DFT results

Within LAK on r2SCAN geometries, a Ga atom (bonded to 4 O; to 5 O without the defect; 3.22 Å from the defect) at an O vacancy holding one H (charge -1; as H on metal; the missing O was bonded to 1 In, 1 Ga and 1 Zn; nearest metals Ga at 1.8 Å, Zn at 2.1 Å, In at 2.6 Å, Zn at 2.7 Å and Zn at 3.3 Å) in amorphous InGaZnO4 (remark: such values missed their lab check; a learned potential made the glass; it may ionize in a larger cell; metals trap two of the electrons, and in HSE06 such forms are almost never as stable as charge +1; includes a lasting rearrangement of the glass) is found to have a quadrupole coupling C_Q of ⁷¹Ga of 17.0 MHz.